DFT results

α-cristobalite SiO2(101) surface with 4.9 single silanol groups per nm², Zr atom (in C6H18N3Zr; bonded to 3 N, and to 2 O of the surface) of the adsorbed product of the step O-H* + Zr(NMe2)4 → O-Zr(NMe2)3* + HNMe2, at a coverage of 0.61/nm²; r²SCAN+rVV10 (remark: the product may have lower forms); Zr-N bond length (min) 2.04 Å; max. Zr-N bond distance 2.15 Å; shortest Zr–O bond length to the surface 2.01 Å; longest Zr–O bond length to the surface 2.57 Å; height above the topmost non-hydrogen atom of the adsorbate-free surface 1.4 Å
Si(100)-(2×1), with one H on each dimer atom, Zr atom (in C6H18N3Zr; bonded to 3 N, and to Si of the surface) of the adsorbed product of the step Si-H* + Zr(NMe2)4 → Si-Zr(NMe2)3* + HNMe2, coverage 0.85 per nm²; r²SCAN+rVV10 (remark: the product may have lower forms); Zr-N bond length (min) 2.02 Å; max. Zr-N bond distance 2.03 Å; interatomic distance of the Zr-Si bond (adsorbate to substrate) 2.82 Å; height above the topmost non-hydrogen atom of the adsorbate-free surface 2.9 Å
clean (0001) face of Al2O3 in the alpha phase, Zr atom (bonded to 4 N, and to 3 O of the surface) of intact adsorbed Zr(NEtMe)4, at a coverage of 0.73/nm²; r²SCAN+rVV10; Zr-N bond length (min) 2.12 Å; max. Zr-N bond distance 2.38 Å; shortest Zr–O bond length to the surface 2.39 Å; longest Zr–O bond length to the surface 2.42 Å; height above the topmost non-hydrogen atom of the adsorbate-free surface 1.9 Å
bare RuAl(110), Zr atom (bonded to 4 N, and to Al of the surface) of intact adsorbed Zr(NMe2)4, coverage 1.00 per nm²; r²SCAN+rVV10; Zr-N bond length (min) 2.08 Å; max. Zr-N bond distance 2.19 Å; interatomic distance of the Zr-Al bond (adsorbate to substrate) 3.12 Å; height above the topmost non-hydrogen atom of the adsorbate-free surface 2.8 Å
β-Si3N4(0001) slab terminated by 6.0 NH2 and 6.0 NH per square nanometer of surface, Zr atom (in C7H13N2Zr; bonded to 2 N and 5 C, and to N of the surface) of the adsorbed product of the step N-Zr(C5H5)(NMe2)2* + NH3 → N-Zr(C5H5)(NH2)(NMe2)* + HNMe2 (earlier: ZrCp(NMe2)3 binds at N-H and loses NMe2 as HNMe2), at a coverage of 0.67/nm²; r²SCAN+rVV10 (remark: the product may have lower forms); Zr-N bond length (min) 2.04 Å; max. Zr-N bond distance 2.09 Å; Zr-C bond length (min) 2.53 Å; max. Zr-C bond distance 2.58 Å; interatomic distance of the Zr-N bond (adsorbate to substrate) 2.07 Å; height above the topmost non-hydrogen atom of the adsorbate-free surface 2.0 Å